DFT results

r²SCAN+rVV10 gives HfTeSe (No. 156) a L* (CIELAB colour) of 75, a CIELAB a* of -1, a b* of 27 and a chroma C* of 27.
DFT (r2SCAN) gives Ba3Pt2Au4 (No. 12) a L* (CIELAB colour) of 68, a CIELAB a* of 1, a b* of -4 and a chroma C* of 4.
DFT (r2SCAN) gives Sc2Pt4InSi (No. 38) a L* (CIELAB colour) of 75, a CIELAB a* of -1, a b* of 6 and a chroma C* of 6.
r²SCAN+rVV10 predicts that InSn3Se4 (No. 123) has a L* (CIELAB colour) of 81, a CIELAB a* of -3, a b* of -3 and a chroma C* of 4.